We ran PBEsol on Ti15Cd6Bi2As (Fmmm) (remark: without LO-TO splitting) and found that its highest optical phonon frequency at Γ is 268 cm-1. We ran PET-MAD-S 1.6+D3(BJ) (machine-learned potential) on Cs3SbO4 (Imm2, #44) (remark: without LO-TO splitting) and found that its highest optical phonon frequency at Γ is 741 cm-1.